Calculated properties

* amorphous mixed oxide of indium, gallium and zinc in the atomic proportions 2:1:2, In atom (bonded to 6 O; 3.86 Å from the defect) at interstitial H (charge -1; as H on metal; nearest metals Zn at 1.8 Å, In at 1.8 Å, Zn at 3.0 Å, Ga at 3.0 Å and In at 3.0 Å): r²SCAN (remark: such values missed their lab check, which had only other elements; a learned potential made the glass; usually not the lowest form at this charge; includes a lasting rearrangement of the glass) C_Q (e²qQ/h) of ¹¹⁵In 185 MHz, asymmetry parameter η of the electric field gradient tensor 0.58
* a-InGaO (In:Ga = 2:1), In atom (bonded to 6 O at 2.00 to 2.46 Å), pristine, quenched model 2: r2SCAN with semicore states (remark: such values missed their lab check, which had only other elements; a learned potential made the glass) C_Q (e²qQ/h) of ¹¹⁵In -323 MHz
* amorphous mixed oxide of indium, gallium and zinc in the atomic proportions 10:1:1, In atom (bonded to 6 O at 2.12 to 2.36 Å), pristine, quenched model 4: LAK on r2SCAN geometries (remark: such values missed their lab check, which had only other elements; a learned potential made the glass; the sign means little, as η is near 1) C_Q (e²qQ/h) of ¹¹⁵In -159 MHz
* a-InGaZnO4 model prepared by cooling at 3 K/ps, In atom (bonded to 5 O; 2.97 Å from the defect) at an O vacancy holding one H (charge -1; as H on metal; the missing O was bonded to 1 In, 1 Ga and 2 Zn; nearest metals Ga at 1.2 Å, Ga at 1.7 Å, Ga at 2.8 Å, Zn at 3.0 Å and In at 3.3 Å): HSE06 on r2SCAN geometries (remark: such values missed their lab check, which had only other elements; a learned potential made the glass; it may ionize in a larger cell; metals trap two of the electrons, and in HSE06 such forms are almost never as stable as charge +1) C_Q (e²qQ/h) of ¹¹⁵In -142 MHz
* a-InGaO (In:Ga = 1:2), In atom (bonded to 6 O at 2.18 to 2.44 Å), pristine, quenched model 2: r2SCAN with semicore states (remark: such values missed their lab check, which had only other elements; a learned potential made the glass) C_Q (e²qQ/h) of ¹¹⁵In 192 MHz
* amorphous In-Ga-Zn oxide (In:Ga:Zn = 3:1:1), In atom (bonded to 5 O; to 6 O without the defect; 3.13 Å from the defect) at interstitial H (charge +1; as a hydroxyl; nearest metals Zn at 2.5 Å, In at 2.7 Å, Zn at 2.7 Å, In at 2.8 Å and Zn at 2.8 Å): LAK on r2SCAN geometries (remark: such values missed their lab check, which had only other elements; a learned potential made the glass) C_Q (e²qQ/h) of ¹¹⁵In 224 MHz
* amorphous mixed oxide of indium, gallium and zinc in the atomic proportions 4:2:3, In atom (bonded to 5 O at 2.06 to 2.25 Å), pristine, quenched model 6: r²SCAN (remark: such values missed their lab check, which had only other elements; a learned potential made the glass) C_Q (e²qQ/h) of ¹¹⁵In 145 MHz, asymmetry parameter η of the electric field gradient tensor 0.83
* amorphous mixed oxide of indium, gallium and zinc in the atomic proportions 2:1:1, In atom (neighbours O at 2.04, 2.14, 2.23 and 2.31 Å; H at 1.86 Å; nearest metal In at 3.13 Å; 1.86 Å from the defect) at an O vacancy holding two H (charge 0; as two H on metals; the missing O was bonded to 3 In and 1 Zn; nearest metals In at 2.0 Å, In at 2.2 Å, In at 2.3 Å, Zn at 3.1 Å and Ga at 3.6 Å): HSE06 on r2SCAN geometries (remark: such values missed their lab check, which had only other elements; a learned potential made the glass) C_Q (e²qQ/h) of ¹¹⁵In -351 MHz, asymmetry parameter η of the electric field gradient tensor 0.28
* amorphous mixed oxide of indium, gallium and zinc in the atomic proportions 5:1:6, In atom (bonded to 6 O at 2.09 to 2.60 Å), pristine, quenched model 1: LAK on r2SCAN geometries (remark: such values missed their lab check, which had only other elements; a learned potential made the glass) C_Q (e²qQ/h) of ¹¹⁵In 221 MHz
* a-InZnO (In:Zn = 5:1), In atom (bonded to 4 O at 2.01 to 2.13 Å), pristine, quenched model 1: r2SCAN with semicore states (remark: such values missed their lab check, which had only other elements; a learned potential made the glass) C_Q (e²qQ/h) of ¹¹⁵In 343 MHz
* amorphous mixed oxide of indium, gallium and zinc in the atomic proportions 3:2:1, In atom (bonded to 5 O at 2.03 to 2.27 Å), pristine, quenched model 2: r²SCAN (remark: such values missed their lab check, which had only other elements; a learned potential made the glass) C_Q (e²qQ/h) of ¹¹⁵In 125 MHz, asymmetry parameter η of the electric field gradient tensor 0.83
* a-InGaO (In:Ga = 1:1), In atom (with a share of the trapped electrons; neighbours O at 2.15, 2.24, 2.24, 2.30 and 2.44 Å; nearest metal Ga at 2.68 Å; 2.86 Å from the defect) at interstitial H (charge -1; as a hydroxyl; nearest metals Ga at 2.4 Å, Ga at 2.5 Å, Ga at 2.5 Å, Ga at 2.8 Å and In at 2.9 Å): HSE06 on r2SCAN geometries (remark: such values missed their lab check, which had only other elements; a learned potential made the glass; it may ionize in a larger cell; metals trap two of the electrons, and in HSE06 such forms are almost never as stable as charge +1; includes a lasting rearrangement of the glass) C_Q (e²qQ/h) of ¹¹⁵In -324 MHz, asymmetry parameter η of the electric field gradient tensor 0.71
* amorphous mixed oxide of indium, gallium and zinc in the atomic proportions 4:1:1, In atom (bonded to 5 O; 3.62 Å from the defect) at an O vacancy holding one H (charge +1; as H on metal; the missing O was bonded to 1 In and 2 Ga; nearest metals Ga at 1.8 Å, In at 2.3 Å, Ga at 2.7 Å, In at 3.6 Å and In at 3.6 Å): HSE06 on r2SCAN geometries (remark: such values missed their lab check, which had only other elements; a learned potential made the glass; the sign means little, as η is near 1) C_Q (e²qQ/h) of ¹¹⁵In 351 MHz
* amorphous mixed oxide of indium, gallium and zinc in the atomic proportions 3:1:2, In atom (bonded to 6 O; 2.59 Å from the defect) at an O vacancy holding one H (charge +1; as H on metal; the missing O was bonded to 3 In and 1 Zn; nearest metals Zn at 1.8 Å, In at 2.1 Å, In at 2.5 Å, In at 2.6 Å and Zn at 3.6 Å): r²SCAN (remark: such values missed their lab check, which had only other elements; a learned potential made the glass) C_Q (e²qQ/h) of ¹¹⁵In -209 MHz, asymmetry parameter η of the electric field gradient tensor 0.56
* amorphous In-Ga-Zn oxide (In:Ga:Zn = 5:1:3), In atom (bonded to 6 O at 2.04 to 2.49 Å), defect-free, quenched sample 2: r2SCAN with semicore states (remark: such values missed their lab check, which had only other elements; a learned potential made the glass) C_Q (e²qQ/h) of ¹¹⁵In 312 MHz
* In2O3 in the amorphous phase, In atom (bonded to 5 O; to 6 O without the defect; 2.59 Å from the defect) at an O vacancy (charge +2; the missing O was bonded to 4 In; nearest metals In at 2.3 Å, In at 2.5 Å, In at 2.5 Å, In at 2.6 Å and In at 3.1 Å): r²SCAN (remark: such values missed their lab check, which had only other elements; a learned potential made the glass) C_Q (e²qQ/h) of ¹¹⁵In 154 MHz, asymmetry parameter η of the electric field gradient tensor 0.71
* a-InGaO (In:Ga = 3:1), In atom (bonded to 6 O at 2.13 to 2.43 Å), pristine, quenched model 3: r²SCAN (remark: such values missed their lab check, which had only other elements; a learned potential made the glass) C_Q (e²qQ/h) of ¹¹⁵In 115 MHz, asymmetry parameter η of the electric field gradient tensor 0.74
* amorphous In-Ga-Zn oxide (In:Ga:Zn = 1:1:2), In atom (bonded to 5 O; 3.92 Å from the defect) at interstitial H (charge -1; as a hydroxyl; nearest metals Zn at 2.3 Å, Zn at 2.4 Å, In at 2.5 Å, Zn at 2.8 Å and Zn at 3.1 Å): r²SCAN (remark: such values missed their lab check, which had only other elements; a learned potential made the glass; metals trap two of the electrons, and in HSE06 such forms are almost never as stable as charge +1; the sign means little, as η is near 1) C_Q (e²qQ/h) of ¹¹⁵In -211 MHz, asymmetry parameter η of the electric field gradient tensor 1
* amorphous In-Zn oxide (In:Zn = 1:1), In atom (bonded to 6 O; 3.90 Å from the defect) at an O vacancy holding one H (charge -1; as H on metal; the missing O was bonded to 4 In; nearest metals In at 1.9 Å, In at 2.1 Å, In at 2.3 Å, In at 2.6 Å and Zn at 3.1 Å): HSE06 on r2SCAN geometries (remark: such values missed their lab check, which had only other elements; a learned potential made the glass; it may ionize in a larger cell; metals trap two of the electrons, and in HSE06 such forms are almost never as stable as charge +1; the sign means little, as η is near 1) C_Q (e²qQ/h) of ¹¹⁵In 152 MHz
* amorphous In-Zn oxide (In:Zn = 2:1), In atom (neighbours O at 2.01, 2.06, 2.12, 2.25 and 2.29 Å; nearest metal Zn at 3.02 Å; 2.56 Å from the defect) at interstitial H (charge +1; as a hydroxyl; nearest metals Zn at 2.3 Å, In at 2.6 Å, In at 2.7 Å, In at 2.8 Å and In at 2.8 Å): HSE06 on r2SCAN geometries (remark: such values missed their lab check, which had only other elements; a learned potential made the glass) C_Q (e²qQ/h) of ¹¹⁵In -306 MHz, asymmetry parameter η of the electric field gradient tensor 0.32
* amorphous mixed oxide of indium, gallium and zinc in the atomic proportions 2:2:1, In atom (bonded to 6 O; 3.12 Å from the defect) at interstitial H (charge -1; as H on metal; nearest metals In at 1.9 Å, In at 2.0 Å, In at 2.8 Å, In at 3.1 Å and In at 3.4 Å): LAK on r2SCAN geometries (remark: such values missed their lab check, which had only other elements; a learned potential made the glass; usually not the lowest form at this charge; the sign means little, as η is near 1) C_Q (e²qQ/h) of ¹¹⁵In -149 MHz
* amorphous In-Zn oxide (In:Zn = 1:3), In atom (bonded to 5 O; 3.64 Å from the defect) at interstitial H (charge -1; as a hydroxyl; nearest metals In at 2.3 Å, Zn at 2.4 Å, Zn at 2.6 Å, In at 2.7 Å and Zn at 2.7 Å): HSE06 on r2SCAN geometries (remark: such values missed their lab check, which had only other elements; a learned potential made the glass; it may ionize in a larger cell; metals trap two of the electrons, and in HSE06 such forms are almost never as stable as charge +1) C_Q (e²qQ/h) of ¹¹⁵In 188 MHz
* amorphous In-Ga-Zn oxide (In:Ga:Zn = 1:3:2), In atom (with a share of the trapped electrons; neighbours O at 2.07, 2.18, 2.26 and 2.29 Å; nearest metal Ga at 2.70 Å; 1.71 Å from the defect) at an O vacancy (charge 0; the missing O was bonded to 2 In and 1 Ga; nearest metals Ga at 1.6 Å, In at 1.7 Å, In at 2.2 Å, Zn at 2.7 Å and Ga at 2.7 Å): LAK on r2SCAN geometries (remark: such values missed their lab check, which had only other elements; a learned potential made the glass) C_Q (e²qQ/h) of ¹¹⁵In 389 MHz, asymmetry parameter η of the electric field gradient tensor 0.30
* a-InGaO (In:Ga = 1:5), In atom (bonded to 5 O; 3.74 Å from the defect) at interstitial H (charge +1; as a hydroxyl; nearest metals Ga at 2.5 Å, Ga at 2.5 Å, Ga at 2.7 Å, Ga at 2.8 Å and Ga at 3.1 Å): LAK on r2SCAN geometries (remark: such values missed their lab check, which had only other elements; a learned potential made the glass) C_Q (e²qQ/h) of ¹¹⁵In -320 MHz